First-principles data

1. complex of a regular Si–Si bond and added O close to the Si(001)–SiO2 interface (structural model 3), 1.6 Å into the Si from interface 1: HSE06 (remark: one site in one model; one charge is only metastable; the defect moves or rebonds away from this site; this method missed its lab check) defect level (+2/0) above EV of silicon -0.42 eV